The reaction Ge2H6(g) + H* → GeH3* + GeH4(g) (exchange with a surface group; the molecule's Ge atom gives one of its own H atoms to the leaving group, and takes the surface's) at a surface Si atom at a step's edge on hydrogen-terminated Si(001)-2×1 surface with SB steps in the non-rebonded configuration (4.73 nm² slab cell) was studied in transition-state theory on ωB97M-V//r2SCAN+rVV10 with a CCSD(T) cluster correction (remark: not checked against measurements), where its lg(r/s⁻¹) per free surface site, gas → TS, 1 Torr, 400 °C equals -6.9, its lg(r/s⁻¹) per free surface site, gas → TS, 1 Torr, 600 °C equals -4.5, its lg(r/s⁻¹) per free surface site, gas → TS, 1 Torr, 800 °C equals -3.0, its lg(r/s⁻¹) per free surface site, gas → TS, 1 Torr, 1000 °C equals -2.0, its common logarithm of the rate constant in s⁻¹ for the adsorbed reactant to cross the barrier at 400 °C equals 0.8 and its common logarithm of the rate constant in s⁻¹ for the adsorbed reactant to cross the barrier at 600 °C equals 3.7.